Computed values

Calculations on TiRuO4 in P21/c with DFT (PBEsol) yield a lowest zone-center optical phonon frequency (negative if imaginary) of -134.7 cm⁻¹.

Calculations on the NbRuNiAl(110) surface in F-43m (film 6.4 angstroms in thickness) with DFT (r2SCAN) yield an E_surf of 2.01 J/m^2.

Calculations on a Ti atom occupying a Ta lattice site (TiTa) (site 2 of 3) in Ta6NbN7 in Pm (1 out of 12) with DFT (PBEsol) yield an electronic density of states near the Fermi level (within about 0.4 eV) of 0.252 states/eV per atom.

Calculations on the alpha-tungsten diphosphide(010) surface (film 7.9 angstroms in thickness) with DFT (r2SCAN) yield a nearest-neighbor distance averaged over all atoms of 2.384 angstrom, a film thickness t from the outermost nuclear positions of 6.512 angstrom and a smallest interatomic separation of 2.206 angstrom.

With rVV10, we obtain for Ru substituting for S (3-fold site) in Sb2AsS2 in C2/m (1 in 12) an electronic density of states near the Fermi level (within about 0.4 eV) of 0.227 states/eV per atom.

With PET-OMat-S (machine-learned potential), we obtain for an Al atom occupying an In lattice site (AlIn) (11-fold site) in ScAuIn5 in P4/mmm (1 out of 20) a substitution energy E_sub of 0.05 eV.

With LDA+U, we obtain for the (110) surface of YNiF5 in C2/c (10.1 Å film) (remark: not the ground state) a maximum site-projected spin moment of 1.772 μB.

With DFT-LDA, we obtain for a Zn atom occupying a Pd lattice site (ZnPd) in Pd2AgSn in P4/mmm (1 out of 16) an electronic density of states near the Fermi level (within about 0.4 eV) of 0.458 states/eV per atom.

Calculations on a neutral Au self-interstitial (Au_i) in Au2Ag in I41/amd (Au-rich case, periodic cell with 24 atoms) with hybrid DFT (HSE06) (remark: doubtful: it includes the strain energy of another functional's geometry) yield an E_f of 4.35 eV.

Calculations on a neutral missing In atom (VIn) (site 3 of 4) in ordered InP0.875As0.125 in Pmmm (32 atoms per supercell) with DFT (r2SCAN) yield an electronic density of states near the Fermi level (within about 0.4 eV) of 0.488 states/eV per atom.

With BLYP, we obtain for a substitutional Fe atom (FeSn) in diamond cubic elemental tin (12.5% Fe doping) an electronic density of states near the Fermi level (within about 0.4 eV) of 0.680 states/eV per atom, a spin polarisation near the Fermi level of -24.56 %, a total spin magnetic moment of the cell of 2.943 μB and a maximum site-projected spin moment of 2.800 μB.

Calculations on a Cl atom occupying a S lattice site (ClS) in Sc2S in P63mc (1 out of 8) with DFT (r2SCAN) yield a unit-cell edge length a of 3.529 angstrom, a unit-cell parameter c of 11.51 angstrom, an average nearest-neighbor distance at the 6-coordinate dopant site of 2.642 angstrom and a relative variation of the volume per atom of -0.014 %.

Calculations on orthorhombic perovskite sodium iron trifluoride with HISS yield a theoretical band gap of 4.77 eV.

Calculations on CaAuZn2Ge in I4mm with rev-vdW-DF2 yield an electronic density of states near the Fermi level (within about 0.4 eV) of 0.335 states/eV per atom.

Calculations on sodium tetrathioarsenate in Pmn21 with hybrid DFT (HSE06) yield a 50th-percentile optical transition energy of 7.934 eV.

With GAM, we obtain for ordered Sc3Hf1.5Ti0.5N4 in Cm (remark: doubtful: it includes the strain energy of another functional's geometry) a formation energy of -1.06 eV per atom.

With hybrid DFT (HSE06), we obtain for the (11-20) surface of CoPt2Ni3 in P3m1 (6.6 Å film) an electronic density of states near the Fermi level (within about 0.2 eV) of 0.198 states/eV per atom, a spin polarisation near the Fermi level of 24.01 % and a maximum site-projected spin moment of 2.267 μB.

With HSE06+D3(BJ), we obtain for W3Se5Te in Cm a theoretical band gap of 1.48 eV.

With DFT (PBEsol), we obtain for a neutral Sc-on-Mg antisite in MgScNb2N4 in P2/m (32-atom cell, from the pure elements) an E_f of -2.29 eV.

Calculations on a neutral In-on-Ir antisite in Ba3Ir4In4 in I-42m (33-atom cell) with hybrid DFT (HSE06) yield an electronic density of states near the Fermi level (within about 0.4 eV) of 0.517 states/eV per atom.

Experimentally, undoped K3WO3F3 (monoclinic, Cm) has a band gap of 4.3 eV (298 K, minimum energy of interband transitions). Calculations on Rb substituting for K (site 2 of 3) in K3WO3F3 in R3 (1 in 12) with hybrid DFT (HSE06) yield a theoretical widest DOS gap near the Fermi level EF of 6.121 eV and a theoretical electronic gap between occupied and empty levels of 6.121 eV.

With DFT (r2SCAN), we obtain for the (11-20) surface of TiNb3C2As2 in P3m1 (6.5 Å film) an E_surf of 2.35 J/m^2.

Calculations on RbAu3Se2 in P-3m1 with vdW-DF yield a bulk modulus B0 of 14 GPa.

With DFT (PBEsol), we obtain for the YAl3O6(100) surface in C2/c (film 9.6 angstroms in thickness) an E_vac − E_CBM of 2.50 eV.

Calculations on a neutral missing Mg atom (VMg) (site 3 of 3) in CaMg6ZnO8 in P4/mmm (32 atoms per supercell) with DFT (r2SCAN) (remark: doubtful: the moment doesn't fit the electron count, so bands are partly filled on this k-mesh) yield a total spin magnetic moment of the cell of 1.778 μB and a maximum site-projected spin moment of 0.202 μB.

With hybrid DFT (HSE06), we obtain for the Mg5Cu(10-10) surface in P-62m (film 4.6 angstroms in thickness) (remark: doubtful: it includes the strain energy of another functional's geometry) an E_surf of 0.83 J/m^2.

With HSE12, we obtain for the Sr2SbBr(11-20) surface in R-3m (film 4.7 angstroms in thickness) (remark: doubtful: it includes the strain energy of another functional's geometry) an E_surf of 0.49 J/m^2.

With hybrid DFT (HSE06), we obtain for the PdAg2F5(110) surface in C2/c (film 9.6 angstroms in thickness) an E_vac − E_CBM of 5.66 eV.

With BEEF-vdW, we obtain for a neutral missing Si atom (VSi) (site 4 of 6) in Si11C in P-4m2 (48 atoms per supercell) an electronic density of states near the Fermi level (within about 0.4 eV) of 0.123 states/eV per atom.

With DFT-LDA, we obtain for a neutral missing Na atom (VNa) (site 1 of 2) in Na2LiTlCl6 in R3 (40 atoms per supercell) a total spin magnetic moment of the cell of 1 μB.

With HISS, we obtain for the La2Ni3Ge(11-20) surface in P-6m2 (film 8.2 angstroms in thickness) (remark: doubtful: it includes the strain energy of another functional's geometry) an E_surf of 1.34 J/m^2.

Calculations on a neutral missing Cu atom (VCu) (3-fold site) in Cu8O7 in I-4m2 (30 atoms per supercell) with DFT (r2SCAN) yield a mean outward relaxation of the nearest neighbours around the defect of 0.207 angstrom and a displacement d_max of the most displaced host atom of 0.320 angstrom.